DFT results

[HSE06+D3(BJ)] triclinic VCdO3 [P-1]: formation enthalpy = -1.9 eV/atom
[r²SCAN] tetragonal La8CdMg5Ge2 [I4/mmm]: formation enthalpy = -0.3 eV/atom
[r²SCAN] monoclinic Zn4Hg2Cd2Se5S3 [Pm] (remark: doubtful: it includes the strain energy of another functional's geometry): formation enthalpy = -0.7 eV/atom
[HSE] cubic CuScSr2O6 [Fm-3m] (remark: doubtful: it includes the strain energy of another functional's geometry): formation enthalpy = -2.0 eV/atom
[r²SCAN] orthorhombic LaSeO [Cmce] (remark: doubtful: it includes the strain energy of another functional's geometry): formation enthalpy = -2.9 eV/atom
[GGA-PBEsol] monoclinic GaIn2Ag3Se6 [C2/m]: formation enthalpy = -0.3 eV/atom
[HSE] monoclinic Cr2Sc2CSi2 [C2/m] (remark: doubtful: it includes the strain energy of another functional's geometry): formation enthalpy = -0.4 eV/atom
[r²SCAN] monoclinic CdCu2GeS3Se [Cm]: formation enthalpy = -0.5 eV/atom
[r²SCAN] HfZrNbS6 [P312] (remark: doubtful: it includes the strain energy of another functional's geometry): formation enthalpy = -1.6 eV/atom
[HSE] monoclinic In2Ag2TeSe3 [C2]: formation enthalpy = -0.5 eV/atom
[SG4] In4GaTe3Se2 [R-3m] (remark: doubtful: it includes the strain energy of another functional's geometry): formation enthalpy = -0.3 eV/atom
[r²SCAN] tetragonal Al2InNP2 [I-4m2]: formation enthalpy = -0.6 eV/atom